Calculated properties

When the reaction [C8H20NSi]* + HfCl4 → Cl* + [C8H20NSi]HfCl3* at a full inhibitor layer of (tert-butyl)(dimethylamino)dimethylsilane (bound by SiMe2(tBu)(NMe2) → SiC8H20N* + ½ H2; 2.0 per nm²) on clean W(110) (supercell area of 1.48 nm²) is calculated with r²SCAN+rVV10 (remark: an unconfirmed saddle), the reacting Hf-N distance at the transition state is 2.18 Å, the reacting Hf-Cl distance at the transition state is 3.67 Å and the reacting Cl-W distance at the transition state is 2.48 Å.